Computed values

monoclinic intermetallic Nb2W6Mo3 (space group C2/m), (110) surface plane, 8.8 Å film by r²SCAN -> DOS near EF (about ±0.2 eV) 0.776 states/eV per atom
palladium telluride Pd3Te, thin film exposing the (110) face, about 14 Å thick by HSEsol -> DOS near EF (about ±0.2 eV) 0.275 states/eV per atom
TaAu, (101) film, about 12 Å thick ({111} on the underlying cubic axes), with Nb for the outermost Ta by GAM -> DOS near EF (about ±0.2 eV) 0.880 states/eV per atom
tetragonal intermetallic MnCoSn4 (space group I422) by GGA-PBEsol -> DOS near EF (about ±0.2 eV) 0.738 states/eV per atom, spin polarization near EF -41.66 %, highest spin magnetic moment among all atomic sites 2.308 μ_B
tetragonal intermetallic Hf4Ru5Sn (space group P4/mmm), (101) surface plane, 9.5 Å film by r²SCAN -> DOS near EF (about ±0.2 eV) 0.416 states/eV per atom
tetragonal intermetallic InBi (space group I4/m), (110) surface plane, 8.5 Å film by GGA-PBEsol (remark: doubtful) -> DOS near EF (about ±0.2 eV) 0.617 states/eV per atom
K2NbCl6 (space group P-3m1), (10-10) surface, 11.9 Å film by HISS+SOC -> DOS near EF (about ±0.2 eV) 0.571 states/eV per atom
tetragonal yttrium copper arsenide YCuAs2 (space group I4/mmm), (100) surface plane, 5.8 Å film by GGA-PBEsol -> DOS near EF (about ±0.2 eV) 0.520 states/eV per atom
NiSn3 (space group P63/m), (10-10) surface, 12.2 Å film by optPBE-vdW -> DOS near EF (about ±0.2 eV) 0.441 states/eV per atom
iron oxide Fe2O3, thin film exposing the (100) face, about 10 Å thick, with Al for the outermost Fe by GGA-PBEsol -> DOS near EF (about ±0.2 eV) 0.604 states/eV per atom, spin polarization near EF -99.47 %, highest spin magnetic moment among all atomic sites 0.945 μ_B
Mg2Rh (space group Cmcm), (010) surface, 13.6 Å film by WC -> DOS near EF (about ±0.2 eV) 0.301 states/eV per atom
alpha-TiCl3, 2D slab, 1 layer by rev-vdW-DF2 -> DOS near EF (about ±0.2 eV) 0.699 states/eV per atom, spin polarization near EF 99.93 %, highest spin magnetic moment among all atomic sites 0.834 μ_B